Calculated properties

Compound	Space group	System	Functional	Remark	Result
CsLaSe2	R-3m	-	r²SCAN	without LO-TO splitting	highest phonon wavenumber at q = 0 (without LO–TO splitting) 163 1/cm
In2GaPSb2	Cm, #8	-	r2SCAN0+SOC	-	theoretical band gap 1.44 eV
YRu2GeSi	I4mm, #107	-	MACE-MPA-0 (machine-learned potential)	without LO-TO splitting	highest phonon wavenumber at q = 0 (without LO–TO splitting) 341 1/cm
B2 MnZn	-	on the lattice of MnAl	SevenNet-0 (machine-learned potential)	without LO-TO splitting	highest phonon wavenumber at q = 0 (without LO–TO splitting) 179 1/cm
PbTe	P63/mmc	-	r²SCAN	-	frequency of the lowest Γ-point optical mode (negative values denote imaginary frequencies) -29.41 1/cm
In2AlP2As	Cm, #8	at 1 GPa	DD-RSH-CAM	-	theoretical direct band gap 1.754 eV
In7N2P4As	R3m, #160	-2.25% uniaxial strain along [11-20]	r²SCAN	-	strain averaged over the two transverse directions 0.657 %
MgCd4Se5	I-4m2, #119	-	N12-SX	-	theoretical band gap 1.87 eV
ScTiSi	P4/nmm, #129	-	PET-OMat-S (machine-learned potential)	-	frequency of the lowest Γ-point optical mode (negative values denote imaginary frequencies) 153.8 1/cm
Sr2SiGeN4	I-4, #82	-	SevenNet-l3i5 (machine-learned potential)	-	shear sound speed (polycrystalline) 3.381 km/s; Debye temperature (elastic) 465.3 K
BTeF	Amm2, #38	-	mBJ	doubtful	electron effective mass m* 0.70 m0
RbCdAlBr6	P312	-	PET-OMAD-S (machine-learned potential)	-	average volume per atom 34.0 A^3/atom
LiZn2GaPb	I-4m2, #119	-	PET-MAD-S 1.6 (machine-learned potential)	-	average volume per atom 21.6 A^3/atom
LaAgOSe	P4/nmm, #129	-	HSE	-	theoretical band gap 2.16 eV
MgCd3Sn2O8	R-3m, #166	-	GGA-PBEsol	-	frequency of the lowest Γ-point optical mode (negative values denote imaginary frequencies) 66.75 1/cm; Tr(κ_L)/3 at 300 K 8.222 W/(m·K); lattice thermal conductivity perpendicular to the c axis at 300 K 7.498 W/(m·K); c-axis phonon thermal conductivity κ_ph at T = 300 K 9.670 W/(m·K); direction-averaged lattice contribution to the thermal conductivity at 300 K with every element isotopically pure 8.371 W/(m·K)
Ti3VC2Sb2	P3m1, #156	-	r2SCAN+D3(BJ)+SOC	-	DOS near E_F (about ±0.2 eV) 0.469 states/eV per atom